First-principles data

DFT-r2SCAN run on titanium [#194], free-standing (0001) slab, 0.23 nm thick,, 1 monolayer, 300 K, transport along [11-20] (remark: not checked against measurements; magnetic here, unlike the bulk, perhaps spuriously) finished: ballistic Landauer conductance per width = 5.04 G₀/nm, G_ballistic/A = 1.68 ×10¹⁵ S/m², ratio of ballistic conductance per cross-sectional area to that of the bulk = 2.75, σ/σ_bulk (same constant τ) = 4.05, ratio of majority-spin to total ballistic conductance = 74 %
RPBE on rescaled r2SCAN geometries run on platinum silicide [#62], free-standing (010) slab, 1.45 nm thick,, 8-layer slab at 300 K, current in the [100] direction (remark: not checked against measurements) finished: ballistic Landauer conductance per width = 7.84 G₀/nm, G_ballistic/A = 0.416 ×10¹⁵ S/m², ratio of ballistic conductance per cross-sectional area to that of the bulk = 0.958, σ/σ_bulk (same constant τ) = 0.613
RPBE on rescaled r2SCAN geometries run on tungsten carbide [#187], free-standing (0001) slab, 0.71 nm thick,, thickness 5 atomic layers, two W-terminated surfaces, plus an ordered top-side N adlayer, areal density 6.8 at./nm², T = 300 K, I ∥ [11-20] (remark: not checked against measurements) finished: ballistic-limit G/W (chemical potential shift Δμ = -0.2 eV) = 7.19 G₀/nm, ballistic-limit G/W (chemical potential shift Δμ = -0.1 eV) = 6.98 G₀/nm, ballistic-limit G/W (chemical potential shift Δμ = +0.1 eV) = 5.05 G₀/nm, ballistic-limit G/W (chemical potential shift Δμ = +0.2 eV) = 4.07 G₀/nm
DFT-r2SCAN run on zirconium disilicide [#63], free-standing (001) slab, 1.1 nm thick,, 6-layer slab at 300 K, current in the [1-10] direction (remark: not checked against measurements) finished: ballistic-limit G/W (chemical potential shift Δμ = -0.2 eV) = 5.25 G₀/nm, ballistic-limit G/W (chemical potential shift Δμ = -0.1 eV) = 4.33 G₀/nm, ballistic-limit G/W (chemical potential shift Δμ = +0.1 eV) = 3.99 G₀/nm, ballistic-limit G/W (chemical potential shift Δμ = +0.2 eV) = 3.71 G₀/nm
DFT-r2SCAN run on ruthenium [#194], free-standing (10-10) slab, 1.17 nm thick,, 10 atomic layers thick, both surfaces Ru-terminated and cut 0.78 Å above the subsurface layer, ordered H overlayer of 8.7 atoms nm⁻² on top, T = 300 K, current in the [0001] direction (remark: not checked against measurements; magnetic here, unlike the bulk, perhaps spuriously; functionals differ widely on its moments) finished: ballistic Landauer conductance per width = 13.6 G₀/nm, G_ballistic/A = 0.898 ×10¹⁵ S/m², ratio of ballistic conductance per cross-sectional area to that of the bulk = 0.535, σ/σ_bulk (same constant τ) = 0.306, proportion of the ballistic conductance G_bal in the spin channel with the higher transmission = 51 %, ballistic conductance normalised by that of the bare film for the same transport direction = 0.837
PBEsol + non-self-consistent spin-orbit coupling on rescaled r2SCAN geometries run on Pt-Al compound PtAl [#198], free-standing (100) slab, 0.73 nm thick,, 6 at. layers, each face Al/Pt-term. and cut 0.92 Å above next Al/Pt layer, ordered N(ads) on top face, 4.2 at./nm², T = 300 K, I ∥ lower-conductance in-plane <100> (remark: not checked against measurements) finished: ballistic-limit G/W (chemical potential shift Δμ = -0.2 eV) = 2.61 G₀/nm, ballistic-limit G/W (chemical potential shift Δμ = -0.1 eV) = 2.45 G₀/nm, ballistic-limit G/W (chemical potential shift Δμ = +0.1 eV) = 3.18 G₀/nm, ballistic-limit G/W (chemical potential shift Δμ = +0.2 eV) = 2.47 G₀/nm
RPBE on rescaled r2SCAN geometries run on molybdenum disilicide [#139], free-standing (101) slab, 1.19 nm thick,, atomic layers: 12, termination: Si on Mo (both surfaces), as-cut outer layer spacing: 0.99 Å, adsorbate: Cl (ordered, top surface), coverage: 7.4 atoms/nm², temperature: 300 K, current direction: [1-1-1] (remark: not checked against measurements; the adsorbed atoms are so close that they probably repel and overlap) finished: ballistic Landauer conductance per width = 3.45 G₀/nm, G_ballistic/A = 0.223 ×10¹⁵ S/m², ratio of ballistic conductance per cross-sectional area to that of the bulk = 1.54, σ/σ_bulk (same constant τ) = 0.848, ballistic conductance normalised by that of the bare film for the same transport direction = 0.547
PBEsol on rescaled r2SCAN geometries run on rhodium [#225], free-standing (110) slab, 1.21 nm thick,, slab of 9 atomic layers, ordered N adlayer (9.8 atoms/nm²) on the top surface, 300 K, transport along [1-10] (remark: not checked against measurements; functionals differ widely on its moments) finished: ballistic Landauer conductance per width = 23.4 G₀/nm, G_ballistic/A = 1.50 ×10¹⁵ S/m², ratio of ballistic conductance per cross-sectional area to that of the bulk = 0.647, σ/σ_bulk (same constant τ) = 0.399, ballistic conductance normalised by that of the bare film for the same transport direction = 0.857
PBEsol on rescaled r2SCAN geometries run on Sc-Al compound ScAl [#221], free-standing (110) slab, 0.48 nm thick,, 2-layer slab at 300 K, current in the [001] direction (remark: not checked against measurements) finished: ballistic Landauer conductance per width = 3.75 G₀/nm, G_ballistic/A = 0.614 ×10¹⁵ S/m², ratio of ballistic conductance per cross-sectional area to that of the bulk = 1.65, σ/σ_bulk (same constant τ) = 1.59
PBEsol on rescaled r2SCAN geometries run on Re [P63/mmc], free-standing 1.78 nm thick (0001) film, 8 atomic layers, 300 K, current along [1-100] (remark: not checked against measurements) finished: ballistic Landauer conductance per width = 24.2 G₀/nm, G_ballistic/A = 1.05 ×10¹⁵ S/m², ratio of ballistic conductance per cross-sectional area to that of the bulk = 0.910, σ/σ_bulk (same constant τ) = 0.988
PBEsol on rescaled r2SCAN geometries run on TaN [Fm-3m], free-standing 1.87 nm thick (110) film, 12 atomic layers, 300 K, current along [1-10] (remark: not checked against measurements) finished: ballistic-limit G/W (chemical potential shift Δμ = -0.2 eV) = 12.9 G₀/nm, ballistic-limit G/W (chemical potential shift Δμ = -0.1 eV) = 13.5 G₀/nm, ballistic-limit G/W (chemical potential shift Δμ = +0.1 eV) = 14.7 G₀/nm, ballistic-limit G/W (chemical potential shift Δμ = +0.2 eV) = 14.8 G₀/nm
PBEsol + non-self-consistent spin-orbit coupling on rescaled r2SCAN geometries run on MoP [P-6m2], free-standing 3.02 nm thick (0001) film, 19 atomic layers, both faces Mo-terminated, with 5.5 F atoms/nm² adsorbed in an ordered layer on the top face, 300 K, current along [11-20] (remark: not checked against measurements) finished: ballistic Landauer conductance per width = 21.8 G₀/nm, G_ballistic/A = 0.563 ×10¹⁵ S/m², ratio of ballistic conductance per cross-sectional area to that of the bulk = 0.898, σ/σ_bulk (same constant τ) = 0.567, ballistic conductance normalised by that of the bare film for the same transport direction = 0.914
DFT-r2SCAN run on Os-Al compound Os2Al3 [#139], free-standing (101) slab, 3.09 nm thick,, 51-layer slab, Al-terminated on both sides, outermost Al–Al interlayer spacing 0.59 Å before relaxation, transport along [1-1-1] at 300 K (remark: not checked against measurements; magnetic here, unlike the bulk, perhaps spuriously; functionals differ widely on its moments) finished: ballistic-limit G/W (chemical potential shift Δμ = -0.2 eV) = 10.1 G₀/nm, ballistic-limit G/W (chemical potential shift Δμ = -0.1 eV) = 8.09 G₀/nm, ballistic-limit G/W (chemical potential shift Δμ = +0.1 eV) = 7.84 G₀/nm, ballistic-limit G/W (chemical potential shift Δμ = +0.2 eV) = 7.32 G₀/nm
DFT-PBEsol run on cobalt [#225], free-standing (111) slab, 3 nm thick,, 15-layer slab at 300 K, current in the [10-1] direction (remark: not checked against measurements) finished: ballistic Landauer conductance per width = 50.5 G₀/nm, G_ballistic/A = 1.31 ×10¹⁵ S/m², ratio of ballistic conductance per cross-sectional area to that of the bulk = 0.785, σ/σ_bulk (same constant τ) = 0.780, ratio of majority-spin to total ballistic conductance = 39 %
RPBE on rescaled r2SCAN geometries run on CoSi [P213], free-standing 0.62 nm thick (110) film, 12 atomic layers, both faces Si-terminated and cut 0.58 Å above the next Co/Si layer, with 3.7 O atoms/nm² adsorbed in an ordered layer on the top face, 300 K, current along [001] (remark: not checked against measurements; functionals differ widely on its moments) finished: ballistic Landauer conductance per width = 2.76 G₀/nm, G_ballistic/A = 0.340 ×10¹⁵ S/m², ratio of ballistic conductance per cross-sectional area to that of the bulk = 4.51, σ/σ_bulk (same constant τ) = 4.09, ratio of majority-spin to total ballistic conductance = 42 %, ballistic conductance normalised by that of the bare film for the same transport direction = 0.953
RPBE on rescaled PBEsol geometries run on nickel [#225], free-standing (111) slab, 0.2 nm thick,, 1 monolayer, 300 K, transport along [1-21] (remark: not checked against measurements) finished: ballistic Landauer conductance per width = 6.88 G₀/nm, G_ballistic/A = 2.60 ×10¹⁵ S/m², ratio of ballistic conductance per cross-sectional area to that of the bulk = 1.50, σ/σ_bulk (same constant τ) = 2.09, ratio of majority-spin to total ballistic conductance = 22 %